Simulation summary

| Formula | Symmetry | System | Method | Remark | Result |
|---|---|---|---|---|---|
| Rb2AuBi | Cmcm, #63 | Pt_Au, 1 in 8 | DFT-PBEsol | doubtful: the moment doesn't fit the electron count, so bands are partly filled on this k-mesh | total spin magnetic moment of the cell 0.759 μB; highest spin moment of any atom 0.178 μB |
| PdCu2 | I4/mmm, #139 | neutral H_i, 27-atom cell, Pd-rich | MACE-MPA-0 (machine-learned potential) | - | defect formation energy 0.11 eV |
| YFeIrSi2(100) surface | I-4m2, #119 | 8.0 Å film | DFT-HSE06 | - | net magnetization 0.48 μB/atom |
| Ba2ScO4(100) surface | I4/mmm, #139 | 4.1 Å film | DFT-PBEsol | - | E_surf 0.70 J m⁻² |
| Co8Sn | I4/mmm, #139 | - | DFT-PBEsol | - | heat of formation 0.03 eV per atom |
| Mg2RhCoSb2 | C2/c | Sn substituting for Sb, 1 in 8 | DFT-r2SCAN | - | unit-cell parameter a 8.554 Å; b-axis lattice constant 12.42 Å; cell parameter along the c axis 6.010 Å; average bond length at the dopant site (10 nearest neighbors) 2.887 Å; volumetric strain based on volume per atom 0.069 % |
| Ti3CrRu4(110) surface | P4/mmm, #123 | 10.7 Å film | DFT-r2SCAN | - | electron work function 4.56 eV |
| Mn3Co4Al | I4/mmm, #139 | Ga_Al, 1 in 4 | PBEsol+DMFT | - | largest screened d-shell local moment in the paramagnetic phase 3.297 μB; largest instantaneous d-shell magnetic moment 3.507 μB |